BEEF-vdW on rescaled rev-vdW-DF2 geometries predicts that a single C-for-Ni substitution 1.6 Å under the mixed Ni–Si termination of NiSi(010) (lattice constants ordered b < a < c, carbon displaced from the site upon relaxation) (remark: the same calculation in rev-vdW-DF2 missed its lab check on pure metals) has an energy of substituting carbon from gaseous CH$_{4}$ less 2 H$_{2}$ for nickel, with the removed atom going to ferromagnetic solid nickel of 3.36 eV and a segregation energy relative to the equivalent site 5.0 Å below the surface (negative if this site is favored) of -1.20 eV. RPBE on rescaled rev-vdW-DF2 geometries predicts that oxygen incorporated substitutionally at one lattice site 4.0 Å into ferromagnetic nickel from its (111) surface (optimized geometry has O off its nominal site) (remark: the same calculation in rev-vdW-DF2 missed its lab check on pure metals) has an E$_{sub}$ (O vs. H$_{2}$O(g) − H$_{2}$(g), Ni vs. FM solid Ni) of 3.35 eV. RPBE on rescaled rev-vdW-DF2 geometries gives Si-terminated hexagonal MoSi$_{2}$(10-11) with one Mo atom 1.2 Å below the surface replaced by N (optimized geometry has N off its nominal site) (remark: the same calculation in rev-vdW-DF2 missed its lab check on pure metals) an energy change on replacing one molybdenum atom with nitrogen drawn from gaseous NH$_{3}$ less 3/2 H$_{2}$, the removed atom going to solid molybdenum of 2.10 eV and a segregation energy relative to the equivalent site 4.6 Å below the surface (negative if this site is favored) of -2.70 eV. RPBE on rescaled rev-vdW-DF2 geometries predicts that N in place of one Rh atom 0.7 Å below the stepped Rh(211) surface (N relaxes off the site) (remark: the same calculation in rev-vdW-DF2 missed its lab check on pure metals; metastable, as a structure with a displaced host atom lies over 1 eV lower) has an energy change on replacing one rhodium atom with nitrogen drawn from gaseous NH$_{3}$ less 3/2 H$_{2}$, the removed atom going to solid rhodium of 2.38 eV and a segregation energy relative to the equivalent site 4.5 Å below the surface (negative if this site is favored) of -1.32 eV. r²SCAN+rVV10 on rescaled rev-vdW-DF2 geometries predicts that substitutional I at the Ni site 4.2 Å below the Al/Ni-terminated NiAl(110) surface (remark: the same calculation in rev-vdW-DF2 missed its lab check on pure metals) has a formation energy of substitutional I on the Ni site, with μ_I from gas-phase HI − ½ H$_{2}$ and μ_Ni from ferromagnetic bulk Ni of 6.76 eV. rev-vdW-DF2 gives Si-terminated Mo$_{3}$Si(110) with one Mo atom 2.4 Å below the surface replaced by Hf (remark: this method missed its lab check on pure metals) an E$_{f}$(Hf_Mo) with respect to solid Hf and Mo of 0.05 eV and a segregation energy relative to the equivalent site 4.1 Å below the surface (negative if this site is favored) of 0.21 eV. r²SCAN+rVV10 on rescaled rev-vdW-DF2 geometries predicts that a single Al-for-Mo substitution in the uppermost atomic plane of Mo(100) (remark: the same calculation in rev-vdW-DF2 missed its lab check on pure metals) has an E$_{f}$(Al_Mo) with respect to solid Al and Mo of -1.60 eV and a segregation energy relative to the equivalent site 4.6 Å below the surface (negative if this site is favored) of -1.45 eV. rev-vdW-DF2 predicts that S_Al in Al$_{3}$Ti(110) (Al termination, depth 1.1 Å) (remark: this method missed its lab check on pure metals) has a substitution energy of S for Al (S referenced to gas-phase H$_{2}$S minus H$_{2}$, Al to solid Al) of -0.53 eV and a segregation energy relative to the equivalent site 4.0 Å below the surface (negative if this site is favored) of 0.13 eV. RPBE on rescaled rev-vdW-DF2 geometries predicts that Si-terminated NbSi$_{2}$(10-12) with one Nb atom 0.7 Å below the surface replaced by Cu (remark: the same calculation in rev-vdW-DF2 missed its lab check on pure metals) has an E$_{f}$(Cu_Nb) with respect to solid Cu and Nb of 1.55 eV and a segregation energy relative to the equivalent site 4.1 Å below the surface (negative if this site is favored) of -1.69 eV. r²SCAN+rVV10 on rescaled rev-vdW-DF2 geometries predicts that a single W-for-Pd substitution in the uppermost atomic plane of Pd(111) (remark: the same calculation in rev-vdW-DF2 missed its lab check on pure metals) has an E$_{f}$(W_Pd) with respect to solid W and Pd of -0.44 eV and a segregation energy relative to the equivalent site 4.5 Å below the surface (negative if this site is favored) of 0.93 eV. BEEF-vdW on rescaled rev-vdW-DF2 geometries gives Si-terminated CoSi$_{2}$(111) with one Co atom 0.7 Å below the surface replaced by Sc (optimized geometry has Sc off its nominal site) (remark: the same calculation in rev-vdW-DF2 missed its lab check on pure metals; the thin clean slab is slightly more stable with its upper planes slid; metastable, as a structure with a displaced host atom lies lower) a Sc-on-Co substitutional formation energy E$_{form}$ with chemical potentials from the elemental solids (Co ferromagnetic) of 0.53 eV. r²SCAN+rVV10 on rescaled rev-vdW-DF2 geometries gives a single Br-for-Al substitution 4.2 Å under the mixed Al–Ru termination of RuAl(110) (remark: the same calculation in rev-vdW-DF2 missed its lab check on pure metals; the slab may have a lower magnetic state) an incorporation energy of Br in place of Al (Br supplied by gaseous HBr minus ½ H$_{2}$, displaced atom going to crystalline Al) of 4.72 eV. rev-vdW-DF2 predicts that Al/Ir-terminated IrAl(110) with one outermost Al atom replaced by Ta (remark: this method missed its lab check on pure metals) has an E$_{f}$(Ta_Al) with respect to solid Ta and Al of 0.81 eV and a segregation energy relative to the equivalent site 4.4 Å below the surface (negative if this site is favored) of -0.49 eV. r²SCAN+rVV10 on rescaled rev-vdW-DF2 geometries gives one iodine atom incorporated substitutionally on the titanium sublattice 4.2 Å beneath the C49-TiSi2(021) surface terminated by silicon (axes a < c < b) (remark: the same calculation in rev-vdW-DF2 missed its lab check on pure metals; the real surface would probably be partly covered by its own adatoms) an incorporation energy of I in place of Ti (I supplied by gaseous HI minus ½ H$_{2}$, displaced atom going to crystalline Ti) of 7.98 eV. RPBE on rescaled rev-vdW-DF2 geometries predicts that Mo_Si in TaSi$_{2}$(10-12) (Si termination, depth 0.4 Å) (remark: the same calculation in rev-vdW-DF2 missed its lab check on pure metals) has an E$_{f}$(Mo_Si) with respect to solid Mo and Si of 2.07 eV and a segregation energy relative to the equivalent site 4.2 Å below the surface (negative if this site is favored) of 0.03 eV. BEEF-vdW on rescaled rev-vdW-DF2 geometries predicts that the P_Ni substitutional defect 4.4 Å beneath the Ni-terminated (100) surface of δ-Ni$_{2}$Si (unit cell with b < a < c) (remark: the same calculation in rev-vdW-DF2 missed its lab check on pure metals; the clean slab may be magnetic) has a substitution energy of P for Ni (P referenced to gas-phase PH$_{3}$ minus 3/2 H$_{2}$, Ni to ferromagnetic bulk Ni) of 2.08 eV. RPBE on rescaled rev-vdW-DF2 geometries predicts that Si-terminated IrSi(011) with one Ir atom 3.5 Å below the surface replaced by Ag (unit cell with b < a < c) (remark: the same calculation in rev-vdW-DF2 missed its lab check on pure metals) has an E$_{f}$(Ag_Ir) with respect to solid Ag and Ir of 1.44 eV. r²SCAN+rVV10 on rescaled rev-vdW-DF2 geometries predicts that a single Cu-for-Ru substitution in the uppermost atomic plane of Ru(10-10) (remark: the same calculation in rev-vdW-DF2 missed its lab check on pure metals) has an E$_{f}$(Cu_Ru) with respect to solid Cu and Ru of -0.22 eV and a segregation energy relative to the equivalent site 4.6 Å below the surface (negative if this site is favored) of -1.07 eV. RPBE on rescaled rev-vdW-DF2 geometries predicts that B_Si in ZrSi$_{2}$(021) (Si termination, depth 5.6 Å) (axes c < a < b) (remark: the same calculation in rev-vdW-DF2 missed its lab check on pure metals) has an energy change on replacing one silicon atom with boron drawn from gaseous BH$_{3}$ less 3/2 H$_{2}$, the removed atom going to solid silicon of -0.25 eV. RPBE on rescaled rev-vdW-DF2 geometries predicts that Mo in place of one Si atom in the top plane of the Ru/Si-terminated CsCl-type RuSi(110) surface (remark: the same calculation in rev-vdW-DF2 missed its lab check on pure metals) has an E$_{f}$(Mo_Si) with respect to solid Mo and Si of 1.80 eV and a segregation energy relative to the equivalent site 4.2 Å below the surface (negative if this site is favored) of -0.34 eV. r²SCAN+rVV10 on rescaled rev-vdW-DF2 geometries predicts that Mo_Al in Al$_{3}$Ta(110) (Al termination, depth 1.1 Å) (remark: the same calculation in rev-vdW-DF2 missed its lab check on pure metals) has an E$_{f}$(Mo_Al) with respect to solid Mo and Al of 1.16 eV and a segregation energy relative to the equivalent site 4.0 Å below the surface (negative if this site is favored) of -0.38 eV. r²SCAN+rVV10 on rescaled rev-vdW-DF2 geometries predicts that Ru in place of one Ti atom 4.2 Å below the Al-terminated γ-TiAl(110) surface (indices of the four-atom cell) (remark: the same calculation in rev-vdW-DF2 missed its lab check on pure metals; the slab may have a lower magnetic state) has an E$_{f}$(Ru_Ti) with respect to solid Ru and Ti of 0.01 eV. rev-vdW-DF2 predicts that a substitutional B impurity at a lattice site 5.4 Å beneath the (100) surface of Cu (remark: this method missed its lab check on pure metals) has an energy change on replacing one copper atom with boron drawn from gaseous BH$_{3}$ less 3/2 H$_{2}$, the removed atom going to solid copper of 0.72 eV. BEEF-vdW on rescaled rev-vdW-DF2 geometries gives a substitutional O impurity at a lattice site 4.6 Å beneath the (110) surface of Ta (optimized geometry has O off its nominal site) (remark: the same calculation in rev-vdW-DF2 missed its lab check on pure metals) a substitution energy of O for Ta (O referenced to gas-phase H$_{2}$O minus H$_{2}$, Ta to solid Ta) of 0.78 eV. RPBE on rescaled rev-vdW-DF2 geometries predicts that Ta in place of one W atom in the top plane of the W(110) surface (remark: the same calculation in rev-vdW-DF2 missed its lab check on pure metals) has an E$_{f}$(Ta_W) with respect to solid Ta and W of -0.63 eV and a segregation energy relative to the equivalent site 4.4 Å below the surface (negative if this site is favored) of -0.15 eV. BEEF-vdW on rescaled rev-vdW-DF2 geometries gives Al/Sc-terminated Al$_{3}$Sc(111) with one outermost Al atom replaced by Ta (remark: the same calculation in rev-vdW-DF2 missed its lab check on pure metals) an E$_{f}$(Ta_Al) with respect to solid Ta and Al of 1.88 eV and a segregation energy relative to the equivalent site 4.9 Å below the surface (negative if this site is favored) of 0.49 eV. rev-vdW-DF2 predicts that sulfur incorporated substitutionally at one lattice site 1.9 Å into ferromagnetic cobalt from its (0001) surface (remark: this method missed its lab check on pure metals) has an E$_{sub}$ (S vs. H$_{2}$S(g) − H$_{2}$(g), Co vs. FM solid Co) of 0.72 eV and a segregation energy relative to the equivalent site 4.0 Å below the surface (negative if this site is favored) of 0.22 eV. r²SCAN+rVV10 on rescaled rev-vdW-DF2 geometries gives substitutional Al at a top-layer Si site of the Si-terminated PtSi(011) surface (unit cell with b < a < c) (remark: the same calculation in rev-vdW-DF2 missed its lab check on pure metals) an E$_{f}$(Al_Si) with respect to solid Al and Si of -0.52 eV and a segregation energy relative to the equivalent site 5.1 Å below the surface (negative if this site is favored) of 0.37 eV. r²SCAN+rVV10 on rescaled rev-vdW-DF2 geometries predicts that substitutional P at the Rh site 0.2 Å below the Al/Rh-terminated RhAl(110) surface (optimized geometry has P off its nominal site) (remark: the same calculation in rev-vdW-DF2 missed its lab check on pure metals) has an energy change on replacing one rhodium atom with phosphorus drawn from gaseous PH$_{3}$ less 3/2 H$_{2}$, the removed atom going to solid rhodium of 1.47 eV and a segregation energy relative to the equivalent site 4.3 Å below the surface (negative if this site is favored) of -2.26 eV. RPBE on r²SCAN geometries predicts that Mg on Ru's site in amorphous Ru37Ta37N26 (mean over sites) (remark: not checked against measurements; a learned potential made the glass; only 2 sites gave a value) has an E$_{f}$ of the substitutional defect relative to bulk Mg and bulk Ru of 0.47 eV. rev-vdW-DF2 gives O in place of one Si atom in the top plane of the Co/Si-terminated CoSi(100) surface (O relaxes off the site) (remark: this method missed its lab check on pure metals; the clean slab may be magnetic) a substitution energy of O for Si (O referenced to gas-phase H$_{2}$O minus H$_{2}$, Si to solid Si) of 2.10 eV. RPBE on rescaled rev-vdW-DF2 geometries predicts that a substitutional B impurity at a lattice site 2.4 Å beneath the (111) surface of Al (optimized geometry has B off its nominal site) (remark: the same calculation in rev-vdW-DF2 missed its lab check on pure metals; a whole plane shifted sideways, so it may depend on the slab's size; metastable, as a structure with a displaced host atom lies lower) has an energy change on replacing one aluminum atom with boron drawn from gaseous BH$_{3}$ less 3/2 H$_{2}$, the removed atom going to solid aluminum of 0.86 eV and a segregation energy relative to the equivalent site 4.7 Å below the surface (negative if this site is favored) of -0.12 eV.